Calculated properties

According to ωB97M-V with measured sublimation enthalpies and rev-vdW-DF2's formation energy of the solid, the reaction Co(CH2CHCH2)(CO)3(g) + 2 SiH3N(CH3)2(g) → CoSi2(s) + CH3CHCH2(g) + 2 HN(CH3)2(g) + 3 CO(g) + 3/2 H2(g) (remark: this method missed its lab check) has an enthalpy change of the reaction at 298 K of -1.47 eV. At the CCSD(T) with measured sublimation enthalpies and rev-vdW-DF2's formation energy of the solid level, the reaction Ni(CH2CHCH2)Cp(g) + 2 SiH4(g) → NiSi2(s) + 4 C2H2(g) + 5 H2(g) shows an enthalpy change of the reaction at 298 K of 5.83 eV. At the ωB97M-V with measured sublimation enthalpies level, the reaction MoO2(acac)2(g) + 9 H2(g) → Mo(s) + 5 C2H4(g) + 6 H2O(g) (acac: acetylacetonate) (remark: this method missed its lab check) shows an enthalpy change of the reaction at 298 K of -0.25 eV. According to ωB97M(2) with measured sublimation enthalpies, the reaction Ir(acac)3(g) + 9 NH3(g) → Ir(s) + 9 HCN(g) + 6 CO(g) + 39/2 H2(g) (acac: acetylacetonate) (remark: the same calculation in ωB97M-V missed its lab check) has an enthalpy change of the reaction at 298 K of 21.92 eV. At the ωB97M-V with measured sublimation enthalpies and rev-vdW-DF2's formation energy of the solid level, the reaction 2 Ru(EtCp)2(g) + 3 SiH2Cl2(g) → Ru2Si3(s) + 4 cyclo[C(CHCH3)CHCHCHCH](g) + 2 H2(g) + 6 HCl(g) (remark: this method missed its lab check) shows an enthalpy change of the reaction at 298 K of 6.40 eV. According to ωB97M(2) with measured sublimation enthalpies, the reaction Ru(MeCp)2(g) + 5 H2(g) → Ru(s) + 6 C2H4(g) (remark: the same calculation in ωB97M-V missed its lab check) has an enthalpy change of the reaction at 298 K of 2.16 eV. At the ωB97M(2) with measured sublimation enthalpies and rev-vdW-DF2's formation energy of the solid level, the reaction Ta((CH3)3CN)(N(CH3)2)3(g) + Si2H6(g) → TaSi2(s) + CH3C(CH2)CH3(g) + 2 CH3NCH2(g) + 2 HCN(g) + 13/2 H2(g) (remark: the same calculation in ωB97M-V missed its lab check) shows an enthalpy change of the reaction at 298 K of 5.34 eV. According to ωB97M(2) with measured sublimation enthalpies and rev-vdW-DF2's formation energy of the solid, the reaction Cu(acac)2(g) + 28/9 Al(CH3)3(g) → CuAl2(s) + 10/9 Al(acac)(CH3)2(g) + 8/9 CH2CCHCCH(g) + 16/9 CO(g) + 4/3 H2(g) + 16/3 CH4(g) (acac: acetylacetonate) (remark: the same calculation in ωB97M-V missed its lab check) has an enthalpy change of the reaction at 298 K of -0.77 eV. At the ωB97M-V with measured sublimation enthalpies level, the reaction Rh(MeCp)(chd)(g) → Rh(s) + chd(g) + cyclo[C(CH2)CHCHCHCH](g) + 1/2 H2(g) (chd: 1,3-cyclohexadiene) (remark: this method missed its lab check) shows an enthalpy change of the reaction at 298 K of 0.86 eV. At the ωB97M(2) with measured sublimation enthalpies and rev-vdW-DF2's formation energy of the solid level, the reaction Ni(tmeda)Cl2(g) + 2 SiH2I2(g) → NiSi(s) + tmeda(g) + SiCl2(g) + 2 H2(g) + 2 I2(g) (tmeda: tetramethylethylenediamine) (remark: the same calculation in ωB97M-V missed its lab check) shows an enthalpy change of the reaction at 298 K of 3.21 eV. At the ωB97M(2) with measured sublimation enthalpies and rev-vdW-DF2's formation energy of the solid level, the reaction MoO2Cl2(g) + 5/2 Si2H6(g) → MoSi2(s) + SiCl2(g) + 2 SiO(g) + 15/2 H2(g) (remark: the same calculation in ωB97M-V missed its lab check) shows an enthalpy change of the reaction at 298 K of -0.08 eV. At the ωB97M-V with measured sublimation enthalpies and rev-vdW-DF2's formation energy of the solid level, the reaction Al(CH3CH(CH2)CH3)3(g) + Ir(CH2CHCH2)3(g) → IrAl(s) + 7 CH3CCH(g) + 7 H2(g) (remark: this method missed its lab check) shows an enthalpy change of the reaction at 298 K of 12.15 eV. According to CCSD(T) with measured sublimation enthalpies and rev-vdW-DF2's formation energy of the solid, the reaction Ti(N(CH3)2)3Cp(g) + 3 AlH3(N(CH3)3)(g) → Al3Ti(s) + 3 N(CH3)3(g) + 3 CH3NCH2(g) + 3/2 C2H4(g) + 3/2 H2(g) + 2 CH4(g) has an enthalpy change of the reaction at 298 K of 2.13 eV. According to CCSD(T) with measured sublimation enthalpies and rev-vdW-DF2's formation energy of the solid, the reaction 3/2 [RhCl3]2(g) + 7 SiH4(g) → Rh3Si4(s) + 3 SiHCl3(g) + 25/2 H2(g) has an enthalpy change of the reaction at 298 K of -20.72 eV. According to ωB97M-V with measured sublimation enthalpies and rev-vdW-DF2's formation energy of the solid, NbSi2(s) formation via NbCl5(g) + 13/8 Si2H6(g) → NbSi2(s) + 5/4 SiCl4(g) + 39/8 H2(g) (remark: this method missed its lab check) has an enthalpy change of the reaction at 298 K of -4.11 eV. According to ωB97M(2) with measured sublimation enthalpies and rev-vdW-DF2's formation energy of the solid, the reaction 5/6 [Al(N(CH3)2)3]2(g) + 1/2 [CoCl2]2(g) → CoAl(s) + 2/3 AlCl3(g) + 5 CH3NCH2(g) + 5/2 H2(g) (remark: the same calculation in ωB97M-V missed its lab check) has an enthalpy change of the reaction at 298 K of 5.30 eV.